{"formula": "aminated m-HfO2(001) (3.8 μ-NH2 and 3.8 μ-OH per nm²)", "case": "reaction O-H* + Ru(tmm)(CO)3 → O-Ru(CO)3(tmm·H)* (Ru(tmm)(CO)3 = tricarbonyl(trimethylenemethane)ruthenium), 1.06 nm² of surface per supercell", "xc": "optB88-vdW//r²SCAN+rVV10", "remark": "not checked against measurements; the slab has a lower form", "ΔE_rxn (separated reactants → adsorbed products) [eV]": -0.81}